Computed values

[transition-state theory on HSE06-D3(BJ)//r2SCAN+rVV10] OH-terminated amorphous SiO2 (4.1 OH nm⁻²), reaction O-H* + Ru(tmm)(CO)3 → O-Ru(CO)3(tmm·H)* (Ru(tmm)(CO)3 = tricarbonyl(trimethylenemethane)ruthenium) at a full inhibitor layer of butyltrihydroxysilane (bound by Si(nBu)(OH)3 + H* → SiC4H11O2* + H2O; 2.8 per nm²), less one molecule per cell,, 1.45 nm² cell, gas at 10 Pa (remark: not checked against measurements; one patch of a glass that a learned potential made; the product can fall back, so it assumes a further step that takes 1 s; the slab has a lower form; with estimated vibrations): log10 of the net rate per site in s⁻¹ at 150 °C, ignoring competing reactions = -9.7, log10 of the net rate per site in s⁻¹ at 250 °C, ignoring competing reactions = -10.6, log10 of the net rate per site in s⁻¹ at 350 °C, ignoring competing reactions = -11.2
[transition-state theory on optB88-vdW//r2SCAN+rVV10] NH2/NH-terminated amorphous Si3N4 (4.3 NH2/nm², 4.3 NH/nm²), reaction N-H* + MoCl5 → N-MoCl4* + HCl at a full inhibitor layer of CF3COOH (bound by CF3COOH + NH2* → C2O2F3* + NH3; 3.4 per nm²), 1.16 nm² cell, gas at 10 Pa (remark: not checked against measurements; its edge-sharing tetrahedra may be unusually reactive; one patch of a glass that a learned potential made; the slab has a lower form; with estimated vibrations): log10 of the net rate per site in s⁻¹ at 250 °C, ignoring competing reactions = -15.2, log10 of the net rate per site in s⁻¹ at 400 °C, ignoring competing reactions = -12.2, log10 of the net rate per site in s⁻¹ at 550 °C, ignoring competing reactions = -10.4
[transition-state theory on rev-vdW-DF2//r2SCAN+rVV10] OH-terminated amorphous Al2O3 (7.2 OH nm⁻²), reaction CH3O3S* + H2 → MeSO3H + H* at a full inhibitor layer of methanesulfonic acid (bound by MeSO3H + OH* → CH3SO3* + H2O; 3.6 per nm²), 1.11 nm² cell, gas at 10 Pa (remark: r2SCAN+rVV10 missed its lab check on layers' densities and losses; a lower path may exist; one patch of a glass that a learned potential made; the loss may only thin the layer; the reference surface relaxed to a lower form; the slab has a lower form): log10 of the net rate per site in s⁻¹ at 150 °C, ignoring competing reactions = -22.8, log10 of the net rate per site in s⁻¹ at 250 °C, ignoring competing reactions = -17.3, log10 of the net rate per site in s⁻¹ at 350 °C, ignoring competing reactions = -14.0, log10 of the net rate per site in s⁻¹ at 450 °C, ignoring competing reactions = -11.6
[transition-state theory on optB88-vdW//r2SCAN+rVV10] bare (0001) face of ruthenium, reaction HfCp(NMe2)3 → C11H22HfN3* + H* (by C-H scission; HfCp(NMe2)3 = (cyclopentadienyl)tris(dimethylamido)hafnium) at a full inhibitor layer of 3-hexyne (bound by hexyne → C6H9* + ½ H2; 3.2 per nm²), less one molecule per cell,, 1.57 nm² cell, gas at 10 Pa (remark: not checked against measurements; assumes that the H is carried off; with estimated vibrations): log10 of the net rate per site in s⁻¹ at 150 °C, ignoring competing reactions = -8.9, log10 of the net rate per site in s⁻¹ at 250 °C, ignoring competing reactions = -8.5, log10 of the net rate per site in s⁻¹ at 350 °C, ignoring competing reactions = -8.3